Q: What does PBEsol give for Ge3 N8 Si3 (Pm, monoclinic) (biaxially strained by +2% in the (010) plane, cell otherwise fixed)?
A: The ⟨d_NN⟩ is 1.784 Å, the shortest N–neighbor distance in the first coordination shell is 1.757 Å and the longest N–neighbour distance in the first coordination sphere is 1.902 Å.

Q: What does PBE give for the niobium aluminum boride NbAlB₄ (Pmmm, orthorhombic) (biaxially strained by +2.4% in the (100) plane, cell otherwise fixed)?
A: The ⟨d_NN⟩ is 1.993 Å, the shortest B–neighbor distance in the first coordination shell is 1.759 Å and the longest B–neighbour distance in the first coordination sphere is 1.838 Å.

Task: estimate the PBEsol result for Hf2ZrC3 (P-3m1) (on the lattice of Hf2TiC3).
Answer: ⟨d_NN⟩ 2.251 Å and mean distance d_avg of the 6 nearest atoms from the Zr site 2.269 Å

Task: estimate the PBEsol result for the magnesium yttrium germanide MgY₂Ge₂ (P4/mbm, tetragonal) (biaxially strained by +3% in the (100) plane, cell otherwise fixed).
Answer: ⟨d_NN⟩ 2.783 Å, shortest Mg–neighbor distance in the first coordination shell 2.858 Å and longest Mg–neighbour distance in the first coordination sphere 2.939 Å